crystal & space group & theory & result \\
\hline
Ce2CoSe4 & Pc & DFT-HSE06 & calculated band gap Eg 1.96 eV \\
InNbWN4 & P3 & DFT-r2SCAN & cell volume per atom 16.3 Å³/atom \\
NaCaAlIrO₆ & No. 85 & DFT-r2SCAN & ΔEf -2.10 eV/atom \\
La3AgO5 & P3m1 & DFT-r2SCAN & total magnetic moment per atom 0.01 μB/atom \\
FeO(OH)·H₂O & No. 1 & r2SCAN+U+rVV10 & calculated band gap Eg 2.59 eV \\
CaMnHf₂Se₆ & No. 141 & DFT-r2SCAN & cell volume per atom 26.6 Å³/atom \\
Cu4GeO6 & C222 & r2SCAN+U & bulk modulus K 125 GPa \\
Ta₄Ge & No. 5 & DFT-r2SCAN & ρ_calc 15.04 g/cm^3; E_hull (compound itself excluded from the hull) 89 meV per atom; DOS(EF) 0.64 per eV per atom \\